Simulation summary

[r2SCAN+rVV10] C6H6BiCl4N3 in No. 2: electron band mass = 8.10 m_0
[r2SCAN] CaAcPH2 in No. 63: electron band mass = 0.36 m_0
[r2SCAN+rVV10] lithium tetrabromoaluminate (LiAlBr4) in No. 82: electron band mass = 0.42 m_0
[r2SCAN+rVV10] C4H2CdN2O2 in No. 15: electron band mass = 10.00 m_0
[r2SCAN+U] LiFeO2 in Pna21: electron band mass = 22.00 m_0
[r2SCAN+rVV10] SrAl2Te4 in No. 97: electron band mass = 0.31 m_0
[r2SCAN] rubidium hexafluorotantalate (RbTaF6) in No. 148: electron band mass = 16.00 m_0
[r2SCAN] basic mercuric sulfate (Hg3O2(SO4)) in No. 144: electron band mass = 0.38 m_0